| formula | space group | theory | remark | energy of mixing from NbCo2 and NbIr2 in the Fd-3m structure [meV/atom] |
|---|---|---|---|---|
| Nb₄Co₃Ir₅ | P2/m | LDA | doubtful: it includes the strain energy of another functional's geometry | -81.63 |
| Nb₂CoIr₃ | C2/m | PBEsol | doubtful: the cell and its end members may not have kept one structure | -71.74 |